{"compound": "oxygen interstitial near the heterointerface of an amorphous SiO2 film on amorphous InGaZnO4", "system": "5.7 Å into the amorphous InGaZnO4 from interface 1, bonded to 1 In + 1 O + 1 Zn at charge +2, bonded to 2 Ga + 1 In + 1 Zn at charge -2", "method": "HISS", "remark": "one site in one model; a metastable level in HSE06; includes a wider rearrangement of the stack; the defect moves or rebonds away from this site; not converged with the cell's size; its depth differs with its charge; the same calculation in HSE06 missed its lab check", "-1/-2 CTL referenced to the VBM of amorphous InGaZnO4 [eV]": 1.82}